Calculated properties

Crystal, Space group, Case, Functional, Remark, E_form [eV]
NbW4MoC6, "P-6m2, #187", "neutral antisite Mo on the W sublattice (Mo_{W}) (site 2 of 2), 48-atom cell, chemical potentials of the pure elements", PBEsol, -, 0.04
Sc4Rh5In, "P4/mmm, #123", "neutral antisite Sc on the Rh sublattice (Sc_{Rh}) (next to 8 Sc), 40-atom cell, chemical potentials of the pure elements", r²SCAN, -, 3.11
TiPd2Zn3, "P4mm, #99", "neutral antisite Zn on the Pd sublattice (Zn_{Pd}) (next to 4 Pd, 4 Ti and 6 Zn), 24-atom cell, chemical potentials of the pure elements", r²SCAN, -, 1.11
Sc3CoAl5, "Amm2, #38", "neutral Co interstitial (Co_{i}), 36-atom cell, chemical potentials of the pure elements", PBEsol, -, 0.49
Ir3B2, "Fdd2, #43", "neutral interstitial N atom (N_{i}), B-rich limit, 30-atom supercell", rev-vdW-DF2, doubtful: it includes the strain energy of another functional's geometry, 2.78
ordered PbS0.75Se0.25, "P-1, #2", "neutral Pb vacancy (V_{Pb}) (next to 4 S and 2 Se), 32-atom cell, chemical potentials of the pure elements", r2SCAN+rVV10, doubtful, 2.45
LaIrIn4, "Pmma, #51", "neutral Ir vacancy (V_{Ir}), 24-atom cell, chemical potentials of the pure elements", r2SCAN+SOC, doubtful: it includes the strain energy of another functional's geometry, 1.40
Nb4WC2N3, "P-6m2, #187", "neutral W vacancy (V_{W}), 40-atom cell, chemical potentials of the pure elements", HSE06, doubtful: it includes the strain energy of another functional's geometry, 4.12
L10 CoNi, -, "neutral Co vacancy (V_{Co}), Co-rich limit, 32-atom supercell", N12, doubtful: it includes the strain energy of another functional's geometry, 1.69
RbSnBi, "P63mc, #186", "neutral Rb vacancy (V_{Rb}), 24-atom cell, chemical potentials of the pure elements", SevenNet-l3i5 (machine-learned potential), -, 1.01
Ta3Au, "P4/mmm, #123", "neutral antisite Ta on the Au sublattice (Ta_{Au}), Ta-rich limit, 32-atom supercell", LAK, doubtful: it includes the strain energy of another functional's geometry, 0.00
BaLa2FeS5, "I4/mcm, #140", "neutral Ba vacancy (V_{Ba}), 36-atom cell, chemical potentials of the pure elements", HSE06, doubtful: it includes the strain energy of another functional's geometry, 6.00
ScHf2B6, P-31m, "neutral B vacancy, 27-atom cell, from the pure elements", r²SCAN, -, 4.05
ordered Ga0.75Al0.25Sb, "C2221, #20", "neutral Ga vacancy (V_{Ga}) (site 1 of 2), 32-atom cell, chemical potentials of the pure elements", r²SCAN, doubtful, 2.80
Ir3Ni, P-6m2, "neutral Ni-on-Ir antisite (next to 12 Ir), 36-atom cell, Ir-rich", vdW-DF2, doubtful: it includes the strain energy of another functional's geometry, -1.70
Fe9Pt2Ni, P4/mmm, "neutral Ni vacancy, 48-atom cell, from the pure elements", PBEsol, -, 2.15
Y5Rh2Pt, "Fmmm, #69", "neutral antisite Pt on the Rh sublattice (Pt_{Rh}), 32-atom cell, chemical potentials of the pure elements", r²SCAN, -, -0.91
TaRhCu2, I-4m2, "neutral Rh-on-Cu antisite (site 1 of 2), 36-atom cell, from the pure elements", r²SCAN, -, -1.12
Ga4Al2PAs5, "R3, #146", "neutral antisite Ga on the P sublattice (Ga_{P}), 48-atom cell, chemical potentials of the pure elements", PBEsol+D3(BJ), doubtful: it includes the strain energy of another functional's geometry, 2.33
Hf3N, "P6322, #182", "neutral N vacancy (V_{N}), Hf-rich limit, 24-atom supercell", LDA, doubtful: it includes the strain energy of another functional's geometry, 0.51
Ba2V5O9, "P4/mmm, #123", "neutral antisite Ba on the vanadium sublattice (Ba_{V}) (6-fold site), 32-atom cell, chemical potentials of the pure elements", r²SCAN, -, 7.01
FeCoSi, "P-62m, #189", "neutral antisite Fe on the Co sublattice (Fe_{Co}), 27-atom cell, chemical potentials of the pure elements", r²SCAN, -, 0.26
Ba6Mg7, R-3m, "neutral Ba vacancy (14-fold site), 26-atom cell, Mg-rich", PET-OMat-S (machine-learned potential), -, 0.74
BaZn3Ga, I4mm, "neutral Zn interstitial, 25-atom cell, from the pure elements", LDA, doubtful: it includes the strain energy of another functional's geometry, 0.49